Computed values

Calculations on an isolated sheet of S4SnTi (in-plane strain: +4.8%, biaxial) with DFT-PBE yield an ionization potential of 6.5 eV.
Calculations on an isolated sheet of PtS2Se2Sn (+0.5% in-plane uniaxial strain perpendicular to the shortest lattice vector) with rev-vdW-DF2 (remark: doubtful) yield an ionization potential of 5.5 eV.
With DFT-PBEsol, we obtain for an isolated sheet of BiSbSeTe2 (+1.6% in-plane uniaxial strain perpendicular to the shortest lattice vector) an ionization potential of 5.3 eV.
Calculations on an isolated sheet of molybdenum trioxide (in-plane strain: +0.5%, biaxial) with HSE06@PBE yield an ionization potential of 9.6 eV.
Calculations on a sheet of AlBCO with DFT-HSE06 (remark: doubtful) yield an ionization potential of 5.2 eV.
With DFT-PBEsol, we obtain for an isolated sheet of SSeZr an ionization potential of 5.8 eV.
Calculations on a sheet of HfZrN2Cl2 with DFT-PBE (remark: doubtful) yield an ionization potential of 6.7 eV.
With DFT-PBE, we obtain for an isolated sheet of SSe3W2 (remark: doubtful) an ionization potential of 5.1 eV.
Calculations on an isolated sheet of SSb6Te8 (in-plane strain: +1.6%, biaxial) with AM05 yield an ionization potential of 5.1 eV.
Calculations on an isolated sheet of MoNb2S8W with DFT (LDA) yield an ionization potential of 6.2 eV.
With HSE06@PBE, we obtain for an isolated sheet of antimony selenide an ionization potential of 5.4 eV.
With DFT-r2SCAN, we obtain for an isolated sheet of S8Sn2TiZr (in-plane strain: +1.5%, biaxial) an ionization potential of 7.0 eV.